DFT results

GaF₃ (amorphous), top Ga atom (originally bonded to 5 F) carrying 1 Me2amd (the surface has 1 F fewer; Me2amd = N,N'-dimethylacetamidinate), periodic surface cell, 1.39 nm² in area by r2SCAN+rVV10 (remark: one site of one small amorphous model) => Ga Bader charge 2.03 e, total net charge on the ligands (Bader) -0.40 e, Ga atom outward displacement 0.19 Å, d_min(Ga–surface) 1.88 Å, residual coordination number of the Ga atom to the surface 4